Computed values

GGA-PBEsol run on Ru₂NiGeSi₂ (space group #123) (remark: without LO-TO splitting) finished: highest zone-center phonon = 416 cm⁻¹